First-principles data

formula	space group	system	functional	remark	result
ScPtNiSn	F-43m	-	r2SCAN+rVV10	-	density of states within about 0.4 eV of the Fermi level 0.567 states/eV per atom
InGa4NAs4	R3m	neutral Ga vacancy (site 1 of 4), 40-atom cell, from the pure elements	r2SCAN+D4	doubtful: it includes the strain energy of another functional's geometry	formation energy 3.5 eV
rhombohedral Sn4CuNi2	R-3m	-	r²SCAN	-	formation energy -0.1 eV per atom
Cs2IrCl4IBr	I4mm	-	SCAN+rVV10	doubtful: it includes the strain energy of another functional's geometry	energy of mixing from Cs2IrCl4Br2 and Cs2IrCl4I2 in the I4/mmm structure 2.206 meV/atom
tetragonal AlCuMg2	P4mm	-	MACE-MPA-0 (machine-learned potential)	-	bulk modulus 54 GPa
orthorhombic Al3GaAs3Sb	Amm2	Sn at the Al position (next to 2 As and 2 Sb), substituted fraction x = 1/12	r²SCAN	-	lattice constant a 4.124 Å; lattice constant b 8.303 Å; lattice constant c 11.63 Å; mean distance from the doped site to its 4 nearest neighbours 2.693 Å; change in volume per atom 1.776 %
monoclinic RhFeS4	P21/c	(010) face, film 8.2 angstroms in thickness	GGA-PBEsol	-	density of states within about 0.2 eV of the Fermi level 0.511 states/eV per atom
Ba2Sr2SiGe	P-4m2	-	r²SCAN	-	volume 40 Å³ per atom